low-cristobalite AlPO$_{4}$ by SevenNet-0 (machine-learned potential) → energy per atom referenced to the P6422 structure -11.75 meV atom⁻¹